Calculated properties

r2SCAN on r2SCAN+rVV10 geometries gives a surface Hf atom (bonded to 3 O and 4 F, and to O of the adsorbate; 2.1 Å below the adsorbate-free surface's top heavy atom) beside intact adsorbed CoCp(CO)2 on fluorinated monoclinic HfO2(-111), with 18.3 F per nm² (coverage 0.76 per nm²) (remark: the surface is metastable, as it has a lower form; a bond of the surface opens; less sure, as electrons probably drifted into a level that the hole pulls down) a Q_Bader of Hf (final state, incl. core-hole charge) of 2.78 e.